Compound; System; Theory; Remark; Relative energy (on-surface boron taken as zero) [eV]
subsurface B_i in PtSi(011) (Si termination); b < a < c setting, B coverage 1.3 nm⁻², lowest-energy site 2.37–4.73 Å deep; BEEF-vdW on rescaled rev-vdW-DF2 geometries; "the same calculation in rev-vdW-DF2 missed its lab check on pure metals; a host atom moved far off its site; reference state: metastable, as a structure with a displaced host atom lies lower"; 0.72